Cd5Zn2Te7 (space group R3m) was studied in Stillinger-Weber (force field), where its elastic constant C44 equals 16.94 GPa, its Poisson's ratio (Hill average) equals 0.310, its longitudinal speed of sound in a polycrystal equals 3.533 km/s, its transverse speed of sound in a polycrystal equals 1.853 km/s and its elastic Debye temperature equals 193.9 K.
Within PET-OMat-S (machine-learned potential), V9Re4 (space group R-3m) is found to have an elastic constant C44 of 57.99 GPa, a Poisson's ratio (Hill average) of 0.360, a longitudinal speed of sound in a polycrystal of 5.412 km/s, a transverse speed of sound in a polycrystal of 2.531 km/s and an elastic Debye temperature of 353.5 K.
Fe3Pt4Cu (space group P4/mmm) was studied in SevenNet-l3i5 (machine-learned potential), where its elastic constant C44 equals 66.09 GPa, its Poisson's ratio (Hill average) equals 0.394, its longitudinal speed of sound in a polycrystal equals 4.362 km/s, its transverse speed of sound in a polycrystal equals 1.826 km/s and its elastic Debye temperature equals 255.1 K.
Cd3ZnS2Te2 (space group R3m) was studied in Stillinger-Weber (force field), where its elastic constant C44 equals 26.71 GPa, its Poisson's ratio (Hill average) equals 0.280, its longitudinal speed of sound in a polycrystal equals 4.098 km/s, its transverse speed of sound in a polycrystal equals 2.264 km/s and its elastic Debye temperature equals 248.0 K.
Within PET-OMAD-S (machine-learned potential), In2Ga3P4As (space group R3m) is found to have an elastic constant C44 of 30.21 GPa, a Poisson's ratio (Hill average) of 0.283, a Vickers hardness (empirical estimate) of 5.240 GPa, a longitudinal speed of sound in a polycrystal of 4.963 km/s, a transverse speed of sound in a polycrystal of 2.728 km/s and an elastic Debye temperature of 319.7 K.
Within vdW-DF3-opt1, CrAs2 (chromium diarsenide) (space group P-6m2) is found to have an elastic constant C44 of 55.41 GPa, a Poisson's ratio (Hill average) of 0.293, a longitudinal speed of sound in a polycrystal of 5.146 km/s, a transverse speed of sound in a polycrystal of 2.784 km/s and an elastic Debye temperature of 359.3 K.
Within SevenNet-0 (machine-learned potential), Ti3Cu5Al2 (space group P4/mmm) is found to have an elastic constant C44 of 41.47 GPa and a Poisson's ratio (Hill average) of 0.429.
Within MACE-MPA-0 (machine-learned potential), Hf3In (space group P63/mmc) is found to have an elastic constant C44 of 51.53 GPa, a Poisson's ratio (Hill average) of 0.325, a longitudinal speed of sound in a polycrystal of 3.727 km/s, a transverse speed of sound in a polycrystal of 1.898 km/s and an elastic Debye temperature of 226.2 K.